According to DFT (PBE), NaLiTaNbO6 in C2 (remark: doubtful: the cell and its end members may not have kept one structure) has an alloy formation enthalpy from the C2 parent compounds Li2TaNbO6 and Na2TaNbO6 of -3.021 meV per atom.